DFT results

4H-silicon carbide (P6<sub>3</sub>mc, No. 186), Cl<sub>C</sub>-F<sub>i</sub>, 4H, charge state -1, S = 1/2, C(h) site, approx. C1 symmetry by PBEsol on HSE06 geometries → total spin population on the C atoms 0.32 electrons, total spin population on the Cl atoms 0.02 electrons, total spin population on the F atoms 0.00 electrons, total spin population on the Si atoms 0.65 electrons
HfO2 (Pca21), C on O's site next to Mg on Hf's site, charge +1, spin 1/2, on the O site with 3 Hf at a mean 2.10 Å, about C1 symmetry by r2SCAN on HSE06 geometries (remark: the electron may be partly the host's own) → total spin population on the C atoms 0.57 electrons, total spin population on the Hf atoms 0.11 electrons, total spin population on the Mg atoms 0.02 electrons, total spin population on the O atoms 0.29 electrons
C (carbon) (Fd-3m, No. 227), Si<sub>C</sub>-V<sub>C</sub>, Q = 0, S = 1, symmetry ≈ D3d by DD-PBE0 on HSE06 geometries → total spin population on the C atoms 1.96 electrons, total spin population on the Si atoms 0.04 electrons
m-zirconia, C<sub>O</sub>-La<sub>Zr</sub>, charge state 0, total spin 1/2, O site with CN = 4 (avg. O–Zr 2.21 Å), point group ≈ C1 by DD-PBE0 on HSE06 geometries → total spin population on the C atoms 0.58 electrons, total spin population on the La atoms 0.03 electrons, total spin population on the O atoms 0.31 electrons, total spin population on the Zr atoms 0.09 electrons
sinoite (disilicon dinitride oxide), C<sub>N</sub>-C<sub>N</sub>, spin-1/2 center with charge -1 and roughly C1 symmetry by r2SCAN on HSE06 geometries → total spin population on the C atoms 0.84 electrons, total spin population on the N atoms 0.06 electrons, total spin population on the O atoms 0.05 electrons, total spin population on the Si atoms 0.05 electrons